r2SCAN+rVV10 predicts that MoCl5 adsorbed on a full inhibitor layer of 1,3-dimethylimidazol-2-ylidene (bound by IMe → C5H7N2* + ½ H2; 3.4 per nm²), less one molecule per cell, on clean W(110) surface (slab cell with a surface area of 1.48 nm²) (remark: not checked against measurements) has a non-dissociative adsorption energy (negative if bound) of -4.65 eV.
ωB97M-V//r2SCAN+rVV10 predicts that H2 adsorbed on a full inhibitor layer of butanethiol (bound by BuSH + OH* → C4H9S* + H2O; 3.3 per nm²) on amorphous HfO2 with 6.7 OH per nm² (1.19 nm² cell) (remark: r2SCAN+rVV10 missed its lab check on layers' densities and losses; one patch of a glass that a learned potential made) has a non-dissociative adsorption energy (negative if bound) of -0.05 eV.
r2SCAN+rVV10 gives H2 adsorbed on a full inhibitor layer of butylphosphonic acid (bound by BuPO3H2 → PC4H10O3* + ½ H2; 5.7 per nm²) on clean Ru(0001) surface (slab cell with a surface area of 1.57 nm²) (remark: this method missed its lab check on layers' densities and losses; includes a rearrangement of the surface) a non-dissociative adsorption energy (negative if bound) of -0.17 eV.
r2SCAN+rVV10 gives NH3 adsorbed on a full inhibitor layer of (dimethylamino)trimethylsilane (bound by SiMe3(NMe2) + H* → SiC3H9* + C2H7N; 0.7 per nm²) on methylated amorphous SiO2 with 2.8 Si-CH3/nm² and 1.4 OH/nm² (model of SiOCH) (slab cell with a surface area of 1.45 nm²) (remark: this method missed its lab check on layers' densities and losses; one patch of a glass that a learned potential made; the slab may have a lower form) a non-dissociative adsorption energy (negative if bound) of -0.36 eV.
optB88-vdW//r2SCAN+rVV10 gives MoCl5 adsorbed on a full inhibitor layer of 1,2,4-triazole (bound by triazole + NH2* → C2H2N3* + NH3; 3.4 per nm²), less one molecule per cell, on non-crystalline Si3N4 with 4.3 surface NH2 and 4.3 surface NH per square nanometer (slab cell with a surface area of 1.16 nm²) (remark: not checked against measurements; one patch of a glass that a learned potential made; the slab has a lower form) a non-dissociative adsorption energy (negative if bound) of -1.66 eV.
rev-vdW-DF2//r2SCAN+rVV10 gives HfCl4 adsorbed on a full inhibitor layer of aniline (bound by aniline → C6H6N* + ½ H2; 4.5 per nm²), less one molecule per cell, on clean TiN (100) facet (slab cell with a surface area of 1.78 nm²) (remark: not checked against measurements) a non-dissociative adsorption energy (negative if bound) of -0.53 eV.
rev-vdW-DF2//r2SCAN+rVV10 gives WCl5 adsorbed on a-Al2O3 with a surface OH coverage of 7.2 per nm² (slab cell with a surface area of 1.11 nm²) (remark: not checked against measurements; includes a surface proton's move; one patch of a glass that a learned potential made; the adsorbed molecule has a nearly broken bond; the slab has a lower form) a non-dissociative adsorption energy (negative if bound) of -1.96 eV.